Calculated properties

We ran DFT (PBEsol) on amorphous solid Rh20Si80 (melt-and-quench method) (remark: a learned potential made the glass) and found that its minimum Rh–Rh interatomic distance is 2.71 Å, its Rh–Si distance of closest approach is 2.26 Å and its minimum Si–Si interatomic distance is 2.27 Å. When the elementary step Ta(NH)Br5* → Ta(NH)Br4* + Br* on the N-terminated (10-11) surface of ε-phase TaN is calculated with optB88-vdW//rev-vdW-DF2 (remark: this method puts whole depositions too far uphill), the surface reaction energy ΔE, each adsorbate in its own cell is -2.86 eV. We ran DFT (PBEsol) on the Ruddlesden–Popper (RP) compound Ca2HfO4 ((001) film at +2% biaxial strain, space group Pbca, the ideal Ruddlesden-Popper cell's axes a ≤ b, single domain at 0 K and fixed strain) (remark: not checked against measurements) and found that its average static dielectric constant is 21.6, its static out-of-plane permittivity is 13.6, its static dielectric constant along a is 25.6, its static permittivity in the b direction is 25.6 and its zero-frequency relative permittivity for E ∥ c is 13.6. We ran HSE06 hybrid DFT on substitutional C on the O site in ferroelectric orthorhombic HfO2 (minimum-energy configuration at every charge state) (remark: not checked against measurements) and found that its lowest eigenvalue of the elastic dipole tensor in charge state -2, with the Fermi level at the VBM (positive for lattice expansion) is 5.4 eV, its P_2 (principal elastic dipole components ordered P_1 ≤ P_2 ≤ P_3, positive = expansive), q = -2, E_F = E_VBM is 14.4 eV and its elastic dipole tensor, max. principal value (q = -2, E_F at VBM, > 0 for expansion) is 15.4 eV. When the gas-phase dissociative electron attachment e⁻ + W(tBu)Cl5 → WCl5 + tBu⁻ is calculated with ωB97M-V//ωB97X-D3(BJ) (remark: not checked against measurements), the minimum energy thermochemically required for the reaction at 0 K is 0.60 eV. We ran PBE0-D3(BJ)//ωB97X-D3(BJ) on the gas-phase dissociative ionization e⁻ + InCl2(OH2) → InCl(OH2) + Cl⁺ + 2 e⁻ (remark: not checked against measurements) and found that its minimum energy thermochemically required for the reaction at 0 K is 15.12 eV. When a C atom (in C8H20MoN3; bonded to 3 H and C; one of 6 alike) of the adsorbed product of the step O-Mo(NtBu)2(NMe2)* + NH3 → O-Mo(NtBu)2(NH2)* + HNMe2 (earlier: Mo(NtBu)2(NMe2)2 binds at O-H and loses NMe2 as HNMe2) on (101) face of alpha-cristobalite SiO2 carrying 4.9 hydroxyls per square nanometre as single silanols (surface concentration Γ = 0.61 nm⁻²) is calculated with r²SCAN ΔSCF on r²SCAN+rVV10 geometries (remark: not checked against measurements; the product may have lower forms), the core-level C 1s binding-energy shift (relative to C bonded to 3 H and C in gaseous Mo(NtBu)2(NMe2)2) is 0.30 eV, the initial-state part of the C 1s shift (relative to C bonded to 3 H and C in gaseous Mo(NtBu)2(NMe2)2) is 0.79 eV and the final-state (screening) part of the C 1s shift (relative to C bonded to 3 H and C in gaseous Mo(NtBu)2(NMe2)2) is -0.49 eV. When Pca2₁ HfO2 with 6.25% Be on cation sites, compensated by vacancies on 3.12% of O sites (σ = 0, Hf30Be2O62 SQS (one configuration), homogeneous P reversal through Pbcm, O anions traversing the metal planes) is calculated with r²SCAN+rVV10 (remark: this method missed its lab check; real films switch at far lower fields), the intrinsic coercive field from the maximum slope of the switching path, forward is 22.7 MV/cm and the E_c,int from the path's maximum slope, backward direction is 15.1 MV/cm. We ran HSE06 + transition-state theory with r²SCAN prefactors on oxygen vacancy in amorphous Ga–Zn–O (Ga:Zn = 1:5) (remark: a learned potential made the glass; not checked against measurements) and found that its standard deviation across samples of the Arrhenius activation energy of defect diffusion, charge state +2, 100 to 400 °C is 0.18 eV. We ran CCSD(T)//ωB97X-D3(BJ) on the gas-phase dissociative ionization e⁻ + CFBr2 → CFBr⁺ + Br + 2 e⁻ (remark: not checked against measurements) and found that its minimum energy thermochemically required for the reaction at 0 K is 11.70 eV. When formation of the Br⁺ fragment ion from gaseous SiH2ClBr⁺ by neutral loss of SiH2Cl is calculated with ωB97M-V//ωB97X-D3(BJ) (remark: not checked against measurements), the energy change on dissociation at 0 K is 5.02 eV. When an O atom (bonded to 3 Hf at 2.00 to 2.12 Å; 3.4 Å into the monoclinic HfO2(001) from the electrode's outer plane) in a stack of monoclinic HfO2(001) sandwiched between TaN(001) electrodes is calculated with LAK ΔSCF on r²SCAN geometries (remark: atoms' shifts narrowly missed their lab check; one small model of the interface; the stack has a lower, rebuilt form; the oxide's binding energies are probably too high), the O 1s core-electron binding energy (CEBE) from the Fermi level, with one-line calibration to experiment is 531.28 eV. When a Ga atom (bonded to 4 O at 1.82 to 1.85 Å) in amorphous In-Ga-Zn oxide (In:Ga:Zn = 1:3:2) (defect-free, quenched sample 3) is calculated with r2SCAN meta-GGA (remark: such values missed their lab check; a learned potential made the glass), the quadrupole interaction constant C_Q of the ⁷¹Ga nucleus is 10.9 MHz and the EFG tensor asymmetry is 0.61. When H2 adsorbed on wurtzite CoO(0001) with 5.7 bridging OH per nm² (a model of cobalt's native oxide), carrying the product of MoCl5 → MoCl4* + Cl* (cell footprint 1.40 nm²) is calculated with optB88-vdW//r²SCAN+rVV10 (remark: not checked against measurements; the precursor's own reaction is doubtful; this method nearly closes the oxide's gap), the molecular adsorption energy (negative if bound) is 0.00 eV. When a missing N atom in wurtzite AlN (P6_3mc) (charge -2, spin 1/2, about Cs symmetry, nucleus: N with 4 Al at 1.85 to 2.04 Å, 2.04 Å from the atom with the most spin) is calculated with r²SCAN on HSE06 geometries (remark: in a test radical the isotropic part was over 25% off the all-electron value), the ¹⁴N Fermi contact hyperfine constant is 26.5 MHz and the dipolar hyperfine coupling T of ¹⁴N (A∥ = A_iso + 2T) is 1.75 MHz. We ran r2SCAN meta-GGA on Gd/Nb co-doped tetragonal HfO2 (P42/nmc) with 6.25% Gd and 6.25% Nb on the cation sites (fully relaxed Hf28Gd2Nb2O64 supercell, one special quasi-random structure) (remark: not checked against measurements; the tetragonal cell is distorted, and is tetragonal only on average) and found that its pseudocubic short-axis length is 5.085 Å, its intermediate pseudo-cubic cell parameter is 5.099 Å and its longest pseudocubic lattice constant is 5.214 Å. When the reaction Ir(MeCp)(cod)* → Ir(cod)* + (MeCp)* on Ir(111) precovered with 0.6 (MeCp) per nm² (1.61 nm² cell, cod: 1,5-cyclooctadiene) is calculated with r²SCAN+rVV10//rev-vdW-DF2 (remark: the same calculation in rev-vdW-DF2 missed its lab check on clean surfaces' barriers; the saddle is mainly another motion than the bond's breaking), the E_TS − E_IS, with the adsorbed reactant as initial state is 1.05 eV. We ran transition-state theory on r²SCAN+rVV10 on the reaction WF5* + H2 → WHF4* + HF on amorphous Al2O3 with 7.2 OH per nm², carrying the product of O-H* + WF6 → O-WF5* + HF (1.11 nm² cell, gas at 10 Pa) (remark: not checked against measurements; one patch of a glass that a learned potential made; the precursor's own reaction is doubtful; the slab has a lower form) and found that its log10 of the net turnover frequency in s⁻¹ at 150 °C, neglecting competing reactions is -16.9, its log10 of the net turnover frequency in s⁻¹ at 250 °C, neglecting competing reactions is -13.3, its log10 of the net turnover frequency in s⁻¹ at 350 °C, neglecting competing reactions is -10.8 and its log10 of the net turnover frequency in s⁻¹ at 450 °C, neglecting competing reactions is -9.0. When the gas-phase reaction SiH3(NHtBu) → SiH3(NH2) + Me2C=CH2 is calculated with CCSD(T)//PBE0-D3(BJ) (remark: not checked against measurements), the ΔH(298 K) of reaction is 62.0 kJ mol⁻¹. When an As dangling-bond defect (two As–Ga back bonds, one As–In) after F addition, in the interfacial region of Al2O3 on In0.5Ga0.5As(110) (lower In0.5Ga0.5As (110) face against Al2O3, interface 2, 1.0 Å into In0.5Ga0.5As) is calculated with HISS (remark: one site in one model; the site was built around H, so may be tight; a lower structure may be missing; the passivant doesn't stay bonded at the defect; the defect moves or rebonds away from this site; its depth differs with its charge; not checked against measurements), the E_bind of F (isolated-atom reference, positive = stable against loss of the atom), same charge -1 with and without the atom is 3.03 eV. When the gas-phase dissociative ionization e⁻ + Nb(OEt) → Nb + OEt⁺ (rearranged) + 2 e⁻ is calculated with PBE0-D3(BJ)//ωB97X-D3(BJ) (remark: not checked against measurements), the minimum energy thermochemically required for the reaction at 0 K is 10.42 eV. We ran r²SCAN on HSE06 geometries on a missing Ga atom in monoclinic Ga2O3 (charge +1, spin 1, on the Ga site with 4 O at a mean 1.84 Å, about C1 symmetry, nucleus: O with 1 O at 1.31 Å and 1 Ga at 1.99 Å, 5.6 Å from the atom with the most spin) (remark: a lower, rearranged state exists; the state is in doubt; in a test radical the isotropic part was over 25% off the all-electron value) and found that its ¹⁷O A_iso is -28.4 MHz and its ¹⁷O anisotropic HFCC A_aniso (A∥ = A_iso + 2A_aniso) is -34.4 MHz. When a Zn atom (bonded to 4 O at 1.94 to 2.04 Å) (the highest in coupling of 3 such) in low-density a-InGaZnO4 (ρ = 5.53 g/cm³) (pristine structure from quench run 1) is calculated with HSE06 on r²SCAN geometries (remark: such values missed their lab check; a learned potential made the glass), the C_Q(⁶⁷Zn) is 23.0 MHz. We ran PBE0-D3(BJ)/SMD//B3LYP-D4 on hydrolytic Si–Si scission of SiH2(OH)-Si(SiH3)(GeH3)2, a cluster model for SiGe, in water (competing associative path, not the lowest found, 3 extra explicit waters, pure water) (remark: this method missed its lab check) and found that its Δ‡G at 25 °C (greatest increase from the reactants or any preceding local minimum) is 82.2 kJ mol⁻¹.